Simulation summary

## LaAlO3 (amorphous), reaction Al-O + NH3 → Al-NH2 + H-O of one molecule with one Al-O bond, representative Al–O bond of 1.76 Å, attacked Al 4-coordinated by O, leaving O bonded to 2 Al and 1 La at 120° and 134° to the bond, reactant complex with the molecule alongside
r²SCAN+rVV10 results
remark: a learned potential made the glass; other bonds change too
distance between the attacked Al and the leaving O: 1.82 Å
r(Al_attacked–N_molecule): 2.06 Å
distance between the attacking molecule's nitrogen and the transferring hydrogen: 1.02 Å
distance d(O–H) between the leaving and transferred atoms: 1.90 Å